Computed values

DFT-LDA gives rhombohedral CuAg3Al4O8 (space group R-3m) a hole effective mass (harmonic mean over directions) of 0.934 m0.

r2SCAN meta-GGA predicts that a substitutional indium impurity at the zinc site in tetragonal Zr5Zn (space group P4/mmm) (11.1% In) has an electronic DOS in a window of about ±0.4 eV centered on the Fermi energy of 1.120 states/eV per atom.

HSE06 hybrid DFT gives ilmenite lithium niobate a calculated largest E_g near the Fermi energy of 5.612 eV and a calculated E_LUMO − E_HOMO of 5.612 eV. As measured, LiNbO3 (R3c) has an optical gap of 3.8 eV (optical absorption).

r2SCAN+SOC predicts that Nb substituting for Ta (next to 10 Co and 2 Rh) in Ta3RhCo8 (space group P2/m) (1 in 6) (remark: doubtful: it includes the strain energy of another functional's geometry) has a substitution energy of 0.32 eV.

HSE06 hybrid DFT predicts that a substitutional iodine impurity at the chlorine site in tetragonal Sr2HFCl2 (space group P-4m2) (1 in 16) has a substitution energy of 1.55 eV.

DFT (PBEsol) gives monoclinic Fe4PdPtNi10 (space group P2/m) an electronic DOS in a window of about ±0.4 eV centered on the Fermi energy of 0.895 states/eV per atom, a spin polarization ratio near the Fermi energy of -61.66 %, a largest local spin magnetic moment μ_spin of 2.924 μ_B and a mixing enthalpy with respect to Pbam Fe2PdNi5 and Pbam Fe2PtNi5 of 0.134 meV per atom.

DFT (PBEsol) predicts that a (100)-oriented film of NbNiAs (about 9 Å thick) has a cell parameter a of 3.694 Å, a b of 7.211 Å, an avg. NN distance r_NN of 2.415 Å and a vertical distance between the top and bottom atoms of 9.073 Å.

DFT (PBEsol) predicts that a neutral H interstitial in Cd4ZnS3Se2 (space group Cm) (30-atom cell) has a calculated largest E_g near the Fermi energy of 0.734 eV and a calculated E_LUMO − E_HOMO of 0.000 eV.

r2SCAN meta-GGA gives a neutral silicon interstitial in tetragonal Sr2Zn3Al4Si (space group P-4m2) (30-atom cell) an electronic DOS in a window of about ±0.4 eV centered on the Fermi energy of 0.298 states/eV per atom.

optB88-vdW predicts that CoPtNi3Al3 (space group Pm) has an electronic DOS in a window of about ±0.4 eV centered on the Fermi energy of 0.607 states/eV per atom.

r2SCAN+rVV10 gives a neutral missing indium atom (site 5 of 7) in monoclinic In7GaP7Sb (space group Cm) (32-atom cell) (remark: doubtful: the moment doesn't fit the electron count, so bands are partly filled on this k-mesh) a calculated E_LUMO − E_HOMO of 0.000 eV.

PET-OMat-S (machine-learned potential) gives a neutral missing barium atom (5-fold site) in tetragonal Ba2S (space group P4/nmm) (24-atom cell, S-rich) a formation energy of -0.29 eV.